Calculated properties

crystal  space group  method  result
Ga1 Gd3 O6  Cmc2_1, No. 36  HSE06  theoretical lowest direct bandgap 5.43 eV
Ge1 Li2 Sr1 Te4  I-42m, No. 121  HSE06  theoretical lowest direct bandgap 0.81 eV; theoretical band gap including spin-orbit coupling 0.81 eV
Ag2 O7 Ra4  P2_1/c, No. 14  r²SCAN+U  theoretical lowest direct bandgap 1.20 eV
Hg1 Li2 O2  I4/mmm, No. 139  HSE06  theoretical lowest direct bandgap 2.34 eV; theoretical band gap including spin-orbit coupling 2.25 eV; ρ 7.01 g/cc; formation energy with respect to competing phases 163 meV/atom
Cd2 Mg1 S3  Cmc2_1, No. 36  HSE06  theoretical lowest direct bandgap 2.99 eV; theoretical band gap including spin-orbit coupling 2.96 eV
H2 I2 Th1  R-3m, No. 166  r²SCAN+D4  theoretical lowest direct bandgap 2.71 eV
ZrVO4  P2/c  r²SCAN+U  theoretical lowest direct bandgap 1.43 eV
Ag2 Cd1 S3 Si1 Te1  Cm, No. 8  HSE06  theoretical lowest direct bandgap 1.73 eV